DFT results

O vacancy near the interface of monoclinic-phase ZrO2(001) on an amorphous SiO2 layer, 0.2 Å into the monoclinic ZrO2 from interface 1, total charge 0, reaction: the O vacancy + H2 → 2 H on its cations
functional: r²SCAN + harmonic transition-state theory
remark: one path at one site in one model; only H's modes are counted; no tunnelling; not checked against measurements
forward kinetic isotope effect, kH/kD, at 125 °C: 1.7
forward kinetic isotope effect, kH/kD, at 400 °C: 1.9
ratio of reverse rate constants for H and D, kr(H)/kr(D), at 125 °C: 1.8
ratio of reverse rate constants for H and D, kr(H)/kr(D), at 400 °C: 1.6

regular network Si-O bond near the interface of a-SiO2 with an a-Al2O3 overlayer, 0.4 Å into the amorphous Al2O3 from interface 1, total charge 0, reaction: Si-O + H2 → Si-H + H-O
functional: r²SCAN + harmonic transition-state theory
remark: one path at one site in one model; more than one step, with one saddle converged; only H's modes are counted, with one too many at the saddle; no tunnelling; not checked against measurements
forward kinetic isotope effect, kH/kD, at 125 °C: 1.0
forward kinetic isotope effect, kH/kD, at 400 °C: 1.2
ratio of reverse rate constants for H and D, kr(H)/kr(D), at 125 °C: 2.5
ratio of reverse rate constants for H and D, kr(H)/kr(D), at 400 °C: 1.7

regular O site near the Si4O5N2/Si(001) interface, 0.2 Å into the Si from interface 1, total charge +1, reaction: H in a bond of the channel → H on the interface's O
functional: r²SCAN + harmonic transition-state theory
remark: one path at one site in one model; an end point may not be fully relaxed; more than one step, with one saddle converged; the reactants have a lower arrangement; only H's modes are counted; no tunnelling; not checked against measurements
forward kinetic isotope effect, kH/kD, at 125 °C: 2.8
forward kinetic isotope effect, kH/kD, at 400 °C: 1.9